DFT results

[r2SCAN+rVV10 and r2SCAN] orthorhombic BaCaZnAs2 [Cmc21] (remark: signs depend on the cell's orientation): piezoelectric modulus e15 = 0.18 C/m2, piezoelectric modulus e24 = 0.34 C/m2, piezoelectric modulus e31 = 0.24 C/m2, piezoelectric modulus e32 = 0.68 C/m2, piezoelectric modulus e33 = -1.02 C/m2
[r2SCAN+U and HSE06] monoclinic BaCoTeO6 [C2] (remark: signs depend on the cell's orientation): piezoelectric modulus e34 = 0.02 C/m2, piezoelectric modulus e36 = 0.02 C/m2
[DFT-r2SCAN] trigonal sodium hexafluoroplatinate(IV) (Na2PtF6) [P321] (remark: signs depend on the cell's orientation): piezoelectric modulus e11 = 0.04 C/m2, piezoelectric modulus e14 = -0.01 C/m2
[r2SCAN+rVV10 and r2SCAN] monoclinic C5H4MgN2O5 [P21] (remark: signs depend on the cell's orientation): piezoelectric modulus e34 = -0.01 C/m2, piezoelectric modulus e36 = -0.02 C/m2
[r2SCAN+U and HSE06] hexagonal yttrium manganate (YMnO3) [P63cm] (remark: signs depend on the cell's orientation): piezoelectric modulus e15 = 0.39 C/m2, piezoelectric modulus e31 = 0.02 C/m2, piezoelectric modulus e33 = 0.25 C/m2
[DFT-r2SCAN] monoclinic CuSi2P3 [Cc] (remark: signs depend on the cell's orientation): piezoelectric modulus e11 = 0.07 C/m2, piezoelectric modulus e12 = -0.15 C/m2, piezoelectric modulus e13 = 0.00 C/m2, piezoelectric modulus e15 = 0.13 C/m2, piezoelectric modulus e24 = 0.09 C/m2, piezoelectric modulus e26 = -0.12 C/m2
[r2SCAN and HSE06] lacunar spinel AlMo4S8 [F-43m] (remark: signs depend on the cell's orientation): piezoelectric modulus e14 = 0.00 C/m2
[DFT-r2SCAN] chalcopyrite BeGeN2 (remark: signs depend on the cell's orientation): piezoelectric modulus e14 = -0.11 C/m2, piezoelectric modulus e36 = 0.01 C/m2
[r2SCAN+U and HSE06] monoclinic GeV3O9 [Cc] (remark: signs depend on the cell's orientation): piezoelectric modulus e31 = -0.05 C/m2, piezoelectric modulus e32 = -0.03 C/m2, piezoelectric modulus e33 = 0.07 C/m2, piezoelectric modulus e35 = 0.05 C/m2
[r2SCAN+U and HSE06] MgMn5O8 [I-4m2] (remark: signs depend on the cell's orientation): piezoelectric modulus e15 = -0.05 C/m2, piezoelectric modulus e31 = 0.01 C/m2
[DFT-r2SCAN] monoclinic Ho(CH3ON)2(HCO2)3 [C2] (remark: signs depend on the cell's orientation): piezoelectric modulus e14 = -0.06 C/m2, piezoelectric modulus e16 = 0.01 C/m2, piezoelectric modulus e21 = -0.13 C/m2, piezoelectric modulus e22 = -0.22 C/m2, piezoelectric modulus e23 = -0.07 C/m2, piezoelectric modulus e25 = -0.09 C/m2
[DFT-r2SCAN] orthorhombic SrZn(AsO4)(OH) [P212121] (remark: signs depend on the cell's orientation): piezoelectric modulus e14 = -0.26 C/m2, piezoelectric modulus e25 = -0.09 C/m2, piezoelectric modulus e36 = -0.19 C/m2
[r2SCAN+rVV10 and r2SCAN] BaGe2As2 [P42mc] (remark: signs depend on the cell's orientation): piezoelectric modulus e15 = -0.04 C/m2, piezoelectric modulus e31 = 0.04 C/m2, piezoelectric modulus e33 = 0.03 C/m2
[r2SCAN+rVV10 and r2SCAN] AgAlSiTe4 [I-4] (remark: signs depend on the cell's orientation): piezoelectric modulus e14 = 0.07 C/m2, piezoelectric modulus e15 = 0.03 C/m2, piezoelectric modulus e31 = 0.02 C/m2, piezoelectric modulus e36 = 0.04 C/m2
[DFT-r2SCAN] tetragonal MgGa2SnN4 [I-42m] (remark: signs depend on the cell's orientation): piezoelectric modulus e14 = 0.54 C/m2, piezoelectric modulus e36 = 0.42 C/m2
[DFT-r2SCAN] LBO (LiB3O5) [Pna21] (remark: signs depend on the cell's orientation): piezoelectric modulus e15 = 0.24 C/m2, piezoelectric modulus e24 = 0.02 C/m2, piezoelectric modulus e31 = 0.43 C/m2, piezoelectric modulus e32 = -0.51 C/m2, piezoelectric modulus e33 = 0.32 C/m2